Simulation summary

compound; space group; case; functional; remark; result; observed
MgCdSSe; Pmm2; -; r2SCAN meta-GGA; -; calculated minimum direct band gap 2.222 eV; -
anti-ReO3 tricopper nitride; -; ε_[001] = -3.6%, uniaxial; PET-MAD-S 1.6 (machine-learned potential); -; "total energy per atom referenced to zero strain 15.89 meV atom⁻¹; axial stress under uniaxial loading (tensile positive) -10.97 GPa"; -
monoclinic Mg₂SnSiN₄; No. 5; +3.6% biaxial strain parallel to (001), zero out-of-plane strain; DFT (PBE); -; calculated band-gap energy 1.58 eV; -
trigonal lanthanum yttriate; No. 164; (0001) biaxial strain, ε = +3%; rVV10; doubtful; hole conductivity effective mass (directional harmonic mean) 2.595 m₀; -
YScO3; P63/mmc; -0.8% uniaxial strain along [1-100]; DFT (PBE); doubtful; hole conductivity effective mass (directional harmonic mean) 1.411 m₀; -
trigonal HgCd₂S₂Se; No. 156; -; MS2; -; formation energy per atom -0.48 eV/atom; -
trigonal Nb₂CN; No. 164; (0001) biaxial strain, ε = +2%; DFT (PBEsol); -; out-of-plane strain normal to (0001) -1.177 %; -
tetragonal TaSi₂C₃; No. 119; -; DFT (PBEsol); -; mean atomic volume 11.6 Å³ per atom; -
rhombohedral PbSnSe₂; No. 166; -; MACE-MPA-0 (machine-learned potential); -; mean atomic volume 29.0 Å³ per atom; -
rutile-type manganous fluoride; -; -; r2SCANh; -; calculated band-gap energy 4.31 eV; band gap 9.0 eV (rutile)
trigonal Al₅BN₆; No. 156; at 7.5 GPa; r2SCAN+rVV10; -; hole conductivity effective mass (directional harmonic mean) 0.846 m₀; -
rhombohedral Ni₃Fe; No. 166; ε_[0001] = -2.4%, uniaxial; DFT (PBEsol); -; "a-axis length 2.474 angstrom; c-axis lattice parameter 23.60 angstrom; crystal density 9.232 g/cm^3; average distance from each atom to its closest neighbor 2.430 angstrom; minimum first-shell coordination distance d_min of Fe 2.429 angstrom; maximum distance from Fe to its first-shell neighbors 2.474 angstrom"; -
α-alane (aluminum trihydride); -; -2.4% biaxial strain parallel to (0001), zero out-of-plane strain; r2SCAN meta-GGA; -; "total energy per atom referenced to zero strain 2.925 meV atom⁻¹; average of the two in-plane principal stresses (tension taken as positive) -2.105 GPa"; -
trigonal elemental selenium; No. 152; -; PBE+D3(BJ); -; lowest optical phonon frequency at Γ (imaginary shown as negative) 127.0 cm⁻¹; -
matlockite-type SrFCl; -; -; GLLB-SC; -; electron effective mass m* 0.59 m₀; -
monoclinic PdNiGeSi; No. 6; -; RPBE; -; mean density of states in a window of roughly ±0.2 eV centred on E_F 0.293 states/eV per atom; -
monoclinic CoPtAl₅; No. 8; -; EAM (force field); -; "Voigt–Reuss–Hill shear modulus 44.11 GPa; polycrystalline Young's modulus (Hill) 116.3 GPa; Poisson's ratio from the Hill-averaged bulk and shear moduli 0.319; longitudinal wave speed c_L in a polycrystal 5.212 km/s; S-wave velocity of the polycrystalline material 2.688 km/s; elastic-constant Debye temperature T_D 362.4 K"; -
orthorhombic Pb₂BiNbO₆; No. 38; (010) biaxial strain, ε = -2%; MACE-MPA-0 (machine-learned potential); -; mean atomic volume 17.2 Å³ per atom; -
rhombohedral In₄Se₃S; No. 160; at 4 GPa; PBE+D3(BJ); -; hole conductivity effective mass (directional harmonic mean) 0.200 m₀; -
tetragonal K₂GeBr₆; No. 128; constrained to the K₂SnBr₆ lattice; PBE+D3(BJ); -; calculated band-gap energy 1.02 eV; -
PbSe; Cmcm; -; DFT-LDA; -; electron effective mass m* 0.11 m₀; PbSe (NaCl type, Fm-3m): electron mass 0.3 m_e (300 K, density-of-states)
tetragonal Ba₂ZrTaO₆; No. 123; ε_[100] = +2%, uniaxial; DFT (PBEsol); -; "mean density of states in a window of roughly ±0.2 eV centred on E_F 0.186 states/eV per atom; total energy per atom referenced to zero strain 5.205 meV atom⁻¹; axial stress under uniaxial loading (tensile positive) 5.577 GPa"; -
rhombohedral Pb₂GeSi; No. 160; -; DFT (PBE); -; "mean density of states in a window of roughly ±0.2 eV centred on E_F 0.558 states/eV per atom; ⟨v_F⟩ 7.419 10⁵ m/s"; -
marcasite ferrous disulfide; No. 58; (001) biaxial strain, ε = -2%; r2SCAN meta-GGA; doubtful; electron effective mass m* 0.99 m₀; -